Simulation summary

Si: silicon with 1 C, 1 O and 2 Si added, structure 3635af by PBEsol -> energy from the start 1.38 eV
BN: monolayer hexagonal BN with 3 C and 1 O added, and 3 B removed, structure 2b4d71 by DFT (r2SCAN) -> energy from the start -4.45 eV
SiO2: α-quartz with 1 N and 3 H added, in charge state +1, structure 74dbec by DFT (r2SCAN) -> energy from the start -6.55 eV
SiC: 4H-SiC with 1 Al and 3 C added, and 3 Si removed, structure 951ac2 by PBEsol -> energy from the start 0.05 eV
HfO2: polar orthorhombic HfO2 with 3 Si and 1 H added, and 3 Hf removed, in charge state −1, structure 1d07c7 by DFT (r2SCAN) -> energy from the start -1.94 eV
Cu: the Cu(111) surface with 1 Cu, 2 O and 1 S added, structure e35e62 by PBEsol -> energy from the start -1.02 eV
GaN: GaN with 1 O added, and 1 Ga and 1 N removed, in charge state −1, structure 98d5ac by PBEsol -> energy from the start -1.26 eV
WS2: monolayer WS2 with 1 O and 2 H added, and 2 W removed, structure f1dff8 by PBEsol -> energy from the start -1.65 eV
In2O3: In2O3 with 1 Al, 1 N and 2 H added, and 1 In removed, in charge state −1, structure 67b3df by PBEsol -> energy from the start -3.42 eV
InAs: InAs with 4 As added, in charge state +1, structure 863adc by DFT (r2SCAN) -> energy from the start -0.88 eV
Ge: germanium with 1 F and 1 Ge added, in charge state +1, structure b1667c by PBEsol -> energy from the start -0.04 eV
C: diamond with 3 C removed, in charge state −1, structure 33055c by DFT (r2SCAN) -> energy from the start -1.39 eV
MoS2: monolayer MoS2 with 1 H added and 3 Mo removed, structure 856c11 by PBEsol -> energy from the start -2.25 eV
Al2O3: α-Al2O3 with 1 C and 1 H added, and 1 Al and 2 O removed, in charge state +2, structure ec1aa0 by PBEsol -> energy from the start -1.53 eV
ZrO2: monoclinic ZrO2 with 1 N, 1 Ti and 1 H added, and 1 Zr removed, in charge state −2, structure 09acce by DFT (r2SCAN) -> energy from the start -2.73 eV
AlN defect structure 962850 (atoms added: 1 C, atoms removed: 1 Al and 2 N, charge: +1) by PBEsol -> energy from the start -4.35 eV